calcium nickel nitride (CaNiN) in P4₂/mmc, geometry optimized at the r²SCAN level by HSE06 + Boltzmann transport with a constant relaxation time (remark: the same calculation in r2SCAN missed its lab check on Hall coefficients for a constant mean free path; a component's sign depends on the scattering that is assumed; so anisotropic that a polycrystal's value can lie far from the mean; numerically unsure, as it hardly conducts in one direction) -> ordinary low-field Hall coefficient R_H for B ∥ a at 295 K (negative for electrons) 1.79 ×10⁻¹⁰ m³/C, low-field ordinary Hall coefficient R_H at 295 K for B ∥ c 0.244 ×10⁻¹⁰ m³/C, ordinary Hall effect (OHE) coefficient averaged over orientations at 295 K (weak field, negative for electrons) 1.27 ×10⁻¹⁰ m³/C
gaseous NH⁻, doublet, anion of: imidogen by ωB97X-D3(BJ) -> N–H distance 1.041 Å
the reaction Ru(EtCp)2* → Ru(cyclo[C(CHCH3)CHCHCHCH])(EtCp)* + H* on Ru(0001) precovered with 1.3 (EtCp) per nm², 1.59 nm² cell by harmonic transition-state theory on RPBE//rev-vdW-DF2 (remark: any barrier to entering the layer is left out; may be too fast, as any rise to the separated fragments isn't counted) -> common logarithm of the reaction probability per surface collision from the gas phase at 300 °C, layer blocking not included -21.7
molybdenum monophosphide (MoP) in P-6m2, vacancy-assisted Ru migration, substituting for P, as a complex with a vacant P site by r2SCAN -> QTAIM charge of Ru in the ground-state configuration -0.26 e, μ(Ru) in the lowest-energy state 0.0 Bohr magnetons, ground-state relaxation volume -3.0 Å^3, d_min(Ru-P) in the lowest-energy configuration 2.33 Å, d_min(Ru-Mo) in the lowest-energy configuration 2.45 Å
an O vacancy in amorphous InGaZnO4 (cooled at 270 K/ps), 168-atom sample no. 6 by HISS + transition-state theory with r2SCAN prefactors (remark: a learned potential made the glass; not checked against measurements; the highest saddle's energy is only estimated) -> base-10 logarithm of the defect diffusivity in cm²/s at 100 °C, Fermi energy at the conduction band edge, with trapping at charge 0 -22.1, base-10 logarithm of the defect diffusivity in cm²/s at 200 °C, Fermi energy at the conduction band edge, with trapping at charge 0 -17.7, base-10 logarithm of the defect diffusivity in cm²/s at 300 °C, Fermi energy at the conduction band edge, with trapping at charge 0 -14.7, base-10 logarithm of the defect diffusivity in cm²/s at 400 °C, Fermi energy at the conduction band edge, with trapping at charge 0 -12.7
amorphous In-Ga-Zn-O (In:Ga:Zn = 1:3:6), Zn atom (bonded to 4 O at 1.92 to 2.03 Å), defect-free quenched configuration #4 by LAK on r2SCAN geometries (remark: such values missed their lab check; a learned potential made the glass) -> ⁶⁷Zn quadrupole coupling constant (C_Q) 16.1 MHz
decomposition of *CH₂C to *CH₂ and *C over IrSi(011) with Si termination (axis convention b < a < c) by r2SCAN+rVV10//rev-vdW-DF2 (remark: the same calculation in rev-vdW-DF2 missed its lab check; the barrier may be too low, as DFT didn't follow the whole path) -> transition-state energy relative to the adsorbed reactant 2.02 eV
substitutional Co on Ti sites at the (011) twin boundary of C54-TiSi₂, A = 1.13 nm² per solute, unit cell set with c > b > a by RPBE (remark: not checked against measurements) -> ΔW_sep per solute atom (Rice-Wang), solute at the most stable site of either fracture surface, negative for embrittlement -1.53 eV
breaking of the Hf–O bond in the HfO₂ model compound Hf(OH)₃-OHf(OH)₃ by ethanoic acid under aqueous conditions, pathway with the entering group first bound to the metal, at 1 M etchant with 3 more explicit waters by ωB97M-V/SMD//B3LYP-D4 (remark: this method missed its lab check; the metal has fewer neighbors than in many solids, so may react far more easily than its film; the metal may hold too few waters; ωB97M-V's barriers on metals are below measured ones; forms with a further bridge, which can be much lower, were left out) -> gas-phase ΔE_el part of the activation Gibbs energy at 25 °C 55.6 kJ mol⁻¹, contribution of implicit solvation to the free energy of activation at 25 °C -10.9 kJ mol⁻¹, zero-point energy contribution to the Gibbs free energy of activation at 25 °C 1.8 kJ mol⁻¹, thermal contribution to the activation enthalpy (excluding zero-point energy) at 25 °C -5.9 kJ mol⁻¹, entropic contribution (−TΔS‡) to the Gibbs free energy of activation at 25 °C 14.3 kJ mol⁻¹
isolated slab with 5 metal-atom layers built from bulk P21/c HfO₂ in the (-111) orientation, 3 HCl(ads) per side per cell, cell area 44 Å² by one-shot HSE06 on r2SCAN+rVV10 orbitals and geometries (remark: not checked against measurements; sensitive to the arrangement of H; the k-mesh can miss a band edge) -> mean electron affinity χ of the two faces, referenced to the bulk conduction band minimum 3.69 eV
adsorbed RuCl₄ + adsorbed Al → adsorbed RuCl₃ + adsorbed AlCl on Al-terminated RuAl(100) by harmonic transition-state theory on r2SCAN+rVV10//rev-vdW-DF2 (remark: the same calculation in rev-vdW-DF2 missed its lab check on barriers; the saddle is only one stage's, and another may be higher; DFT didn't follow the whole path) -> log₁₀(k_1/s⁻¹), forward step, per site with θ = 1 for each adsorbed reactant, T = 200 °C 7.1, log₁₀(k_1/s⁻¹), forward step, per site with θ = 1 for each adsorbed reactant, T = 300 °C 8.1, log₁₀(k_1/s⁻¹), forward step, per site with θ = 1 for each adsorbed reactant, T = 400 °C 8.7
wurtzite GaN containing 16.7 at.% dysprosium relative to total cations, zero stress, one Ga₄₀Dy₈N₄₈ special quasirandom structure (SQS) by r2SCAN+rVV10 -> average Born dynamical charge of Ga transverse to the c axis 2.68 e, average Born effective charge of Ga along the c axis 2.78 e, average Born dynamical charge of Dy transverse to the c axis 3.11 e, average Born effective charge of Dy along the c axis 3.42 e, average Born dynamical charge of N transverse to the c axis -2.75 e, average Born effective charge of N along the c axis -2.89 e
gaseous Zr(CH2Ph)Cl3⁻, doublet, rearranged, anion of: (benzyl)trichlorozirconium by ωB97X-D3(BJ) -> minimum interatomic separation between Zr and C 2.292 Å, minimum interatomic separation between Zr and Cl 2.422 Å
adsorbed Ge monomer on the p(2×2) buckled-dimer phase of clean Si(100) by transition-state theory on rev-vdW-DF2 with r2SCAN+rVV10's prefactor (remark: the same calculation in r2SCAN+rVV10 missed its lab check on barriers; probably depends on the cell's size) -> hopping rate per path in the second easiest direction at 25 °C 0.053 s⁻¹, hopping rate per path in the second easiest direction at 100 °C 39 s⁻¹, hopping rate per path in the second easiest direction at 250 °C 71000 s⁻¹, hopping rate per path in the second easiest direction at 400 °C 4.6e+06 s⁻¹
vacancy of Sb in free-standing monolayer antimonene (buckled honeycomb) by r2SCAN+rVV10 (remark: depends on the cell's size; such values missed their lab check) -> donor level (+1/0) above E_v -0.03 eV, donor ionization energy (+1/0) 1.53 eV, vacuum-aligned ε(+1/0) -5.10 eV
Nb₅Ni₄P₄ in I4/m, geometry optimized at the r²SCAN level by HSE06 + Boltzmann transport with a constant mean free path (remark: the same calculation in r2SCAN missed its lab check) -> single-band carrier concentration at 295 K from the absolute value of the mean R_H 2.11 ×10²² cm⁻³, Hall mobility at 295 K normalized to a 1 nm mean free path 1.15 cm² V⁻¹ s⁻¹